formula  space group  method  remark  conduction-band effective mass [m_0]
AtI<sub>7</sub>Zn<sub>4</sub>  #8  HSE12  doubtful  0.38